Relaxed structures from a DFT study of these cases:
- cleavage on the (311) plane of Ru (Fm-3m)
- the (311) surface of Ru (Fm-3m); cut between atomic planes 1.14 Å apart

They can include metastable forms, forms that only their symmetry keeps from distorting, and reference structures, such as a clean host or a free molecule. Many lattices were held, and may come from another functional. Learned potentials proposed many of the starting structures, and made any amorphous part.

A slab (14 Ru atoms, net moment 0.9 μB), relaxed in r2SCAN with the first 4 atoms held:
14
Lattice="2.6762 0 0 1.3381 4.438 0 0 0 27.3" pbc="T T F"
Ru 1.338 1.21 11.956
Ru 1.338 3.631 13.097
Ru 2.676 1.614 14.238
Ru 2.676 4.035 15.379
Ru 2.676 2.397 6.407
Ru 1.338 0.433 7.396
Ru 1.338 2.834 8.521
Ru 2.676 0.789 9.664
Ru 2.676 3.233 10.835
Ru 1.338 2.012 16.5
Ru 2.676 0.018 17.671
Ru 2.676 2.411 18.814
Ru 1.338 0.374 19.939
Ru 1.338 2.848 20.928

A slab (14 Ru atoms), relaxed in r2SCAN with the first 4 atoms held:
14
Lattice="2.6762 0 0 1.3381 4.438 0 0 0 27.3" pbc="T T F"
Ru 1.338 1.21 11.956
Ru 1.338 3.631 13.097
Ru 2.676 1.614 14.238
Ru 2.676 4.034 15.379
Ru 2.676 2.398 6.406
Ru 1.338 0.434 7.398
Ru 1.338 2.836 8.519
Ru 2.676 0.79 9.664
Ru 2.676 3.233 10.834
Ru 1.338 2.011 16.501
Ru 2.676 0.017 17.671
Ru 2.676 2.409 18.816
Ru 1.338 0.372 19.937
Ru 1.338 2.846 20.929

A slab (28 Ru atoms), relaxed in r2SCAN with the first 8 atoms held:
28
Lattice="2.6762 0 0 0 8.876 0 0 0 27.3" pbc="T T F"
Ru 1.338 1.21 11.956
Ru 0 5.648 11.956
Ru 1.338 3.631 13.097
Ru 0 8.069 13.097
Ru 0 1.614 14.238
Ru 1.338 6.052 14.238
Ru 0 4.035 15.379
Ru 1.338 8.473 15.379
Ru 0 2.394 6.4
Ru 1.338 6.832 6.4
Ru 1.338 0.43 7.407
Ru 0 4.868 7.407
Ru 1.338 2.828 8.512
Ru 0 7.266 8.512
Ru 0 0.793 9.665
Ru 1.338 5.231 9.665
Ru 0 3.234 10.837
Ru 1.338 7.672 10.837
Ru 1.338 2.011 16.498
Ru 0 6.449 16.498
Ru 0 0.014 17.67
Ru 1.338 4.452 17.67
Ru 0 2.417 18.823
Ru 1.338 6.855 18.823
Ru 1.338 0.377 19.928
Ru 0 4.815 19.928
Ru 1.338 2.851 20.935
Ru 0 7.289 20.935

A slab (28 Ru atoms), relaxed in r2SCAN with the first 8 atoms held:
28
Lattice="2.6762 0 0 0 8.876 0 0 0 27.3" pbc="T T F"
Ru 1.34 1.209 11.955
Ru 0.001 5.647 11.955
Ru 1.34 3.63 13.096
Ru 0.001 8.068 13.096
Ru 0.001 1.613 14.238
Ru 1.34 6.051 14.238
Ru 0.001 4.034 15.379
Ru 1.34 8.472 15.379
Ru 0.001 7.681 6.324
Ru 0.001 3.183 6.466
Ru 1.34 1.024 7.111
Ru 1.34 5.451 7.058
Ru 1.34 7.685 8.436
Ru 1.34 3.268 8.63
Ru 0.001 5.458 9.346
Ru 0.001 0.909 9.47
Ru 0.001 3.221 10.924
Ru 1.34 7.628 10.9
Ru 1.34 2.053 16.434
Ru 0.001 6.46 16.41
Ru 0.001 8.772 17.864
Ru 0.001 4.223 17.988
Ru 1.34 6.413 18.704
Ru 1.34 1.996 18.898
Ru 1.34 8.657 20.223
Ru 1.34 4.23 20.276
Ru 0.001 6.497 20.868
Ru 0.001 2 21.01
